Computed values

Q: What does ωB97M-V//r2SCAN+rVV10 give for SiMe3(NMe2) adsorbed on β-Si3N4(10-10) with 4.5 NH2 and 4.5 NH per nm² (adsorbed without dissociation, 0.76/nm²) (remark: not checked against measurements)?
A: The energy of adsorption, negative when adsorption is favorable is -0.78 eV.

Task: estimate the HSE06-D3//r2SCAN+rVV10 result for SiMe3(NMe2) adsorbed on Si(111), with one F on each top Si atom (coverage 0.87 per nm², intact) (remark: not checked against measurements; the gap nearly closes, so it's sensitive to the cell and method; an idealized termination).
Answer: energy of adsorption, negative when adsorption is favorable -0.40 eV